Simulation summary

Compound, Case, Method, Remark, Result
a free-standing (001) film of 6 cation layers cut from polar orthorhombic (Pca21) HfO2, "polar axis c, at +3% biaxial strain, with 1 × (OH⁻ added on the positive face and H⁺ added on the negative face) per 28 Å² cell", r²SCAN+rVV10, not checked against measurements, average bond length of 2-fold coordinated O at the negative polar surface 2.01 angstrom; mean Bader charge on O atoms coordinated to 2 cations on the negatively poled surface -1.24 e; average bond length of 3-fold coordinated O at the negative polar surface 2.19 angstrom; mean Bader charge on O atoms coordinated to 3 cations on the negatively poled surface -1.35 e; average bond length of 4-fold coordinated O at the negative polar surface 2.19 angstrom; mean Bader charge on O atoms coordinated to 4 cations on the negatively poled surface -1.32 e
a free-standing (010) film of 5 cation layers cut from polar orthorhombic (Pca21) ZrO2, "polar axis c, bare", r²SCAN+rVV10, not checked against measurements; it may have no barrier to the lower form; only metastable, average M–O_2c bond length at the higher-vacuum-level surface 2.05 angstrom; mean Bader charge on O atoms coordinated to 2 cations on the higher-vacuum-level face -1.28 e; average M–O_3c bond length at the higher-vacuum-level surface 2.10 angstrom; mean Bader charge on O atoms coordinated to 3 cations on the higher-vacuum-level face -1.33 e; average M–O_4c bond length at the higher-vacuum-level surface 2.23 angstrom; mean Bader charge on O atoms coordinated to 4 cations on the higher-vacuum-level face -1.36 e
"substrate-free Hf0.5Zr0.5O2 film with a thickness of 2 cation layers, cut parallel to the (001) plane of the polar Pca21 crystal", "spontaneous polarization along c, Hf/Zr/Hf/Zr plane sequence, 1 OH⁻/26 Å² added to the + face, 1 H⁺/26 Å² to the − face", r²SCAN+rVV10, not checked against measurements; it may have no barrier to the lower form; only metastable, mean cation–O bond length for 2-coordinate O on the positively polarized surface 1.98 angstrom; mean net Bader charge of O coordinated to 2 metal atoms at the positive polar face -1.27 e; mean cation–O bond length for 4-coordinate O on the positively polarized surface 2.17 angstrom; mean net Bader charge of O coordinated to 4 metal atoms at the positive polar face -1.35 e; mean bond length ⟨d⟩ between OH and its 2 cation neighbours on the face with positive bound charge 2.25 angstrom; mean q_Bader of OH bound to 2 cations (P+ surface) -0.70 e